Task: estimate the DFT-PBEsol result for ZnGa2ZrN4 (R3m).
Answer: maximum longitudinal piezoelectric modulus e_max 1.07 C/m2, maximum longitudinal piezoelectric charge constant 4.3 pC/N, max. g33 over all orientations 18.3 mV m/N, maximum shear piezoelectric coefficient over all crystal orientations 8.5 pC/N, hydrostatic piezoelectric coefficient dh 0.6 pC/N and max. k_t² 1.3 %

Task: estimate the DFT-PBEsol result for triclinic BiLi3BrCl5 (#1).
Answer: maximum longitudinal piezoelectric modulus e_max 0.13 C/m2, maximum longitudinal piezoelectric charge constant 8.5 pC/N, max. g33 over all orientations 72.0 mV m/N, maximum shear piezoelectric coefficient over all crystal orientations 35.9 pC/N, hydrostatic piezoelectric coefficient dh 5.5 pC/N and max. k_t² 0.5 %

Task: estimate the DFT (LDA) result for LiAlI4 (P-42c).
Answer: maximum longitudinal piezoelectric modulus e_max 0.07 C/m2 and max. k_t² 0.5 %

Task: estimate the DFT (LDA) result for monoclinic GaMgCa2N3 (#8).
Answer: maximum longitudinal piezoelectric modulus e_max 0.65 C/m2, maximum longitudinal piezoelectric charge constant 4.2 pC/N, max. g33 over all orientations 23.1 mV m/N, maximum shear piezoelectric coefficient over all crystal orientations 9.4 pC/N, hydrostatic piezoelectric coefficient dh 4.4 pC/N and max. k_t² 1.4 %

Q: What does DFT-r2SCAN give for triclinic AlInK2F8 (#1)?
A: The maximum longitudinal piezoelectric modulus e_max is 0.31 C/m2 and the max. k_t² is 2.5 %.

Task: estimate the DFT-r2SCAN result for rhombohedral barium titanate (#160).
Answer: maximum longitudinal piezoelectric modulus e_max 5.95 C/m2, maximum longitudinal piezoelectric charge constant 164.2 pC/N, max. g33 over all orientations 122.2 mV m/N, maximum shear piezoelectric coefficient over all crystal orientations 329.8 pC/N, hydrostatic piezoelectric coefficient dh 23.6 pC/N and max. k_t² 44.4 %

Task: estimate the DFT-PBEsol result for rhombohedral sodium hexafluoroaluminate (Na3AlF6) (#146).
Answer: maximum longitudinal piezoelectric modulus e_max 0.94 C/m2, maximum longitudinal piezoelectric charge constant 24.7 pC/N, max. g33 over all orientations 244.8 mV m/N, maximum shear piezoelectric coefficient over all crystal orientations 24.0 pC/N, hydrostatic piezoelectric coefficient dh 11.7 pC/N and max. k_t² 17.2 %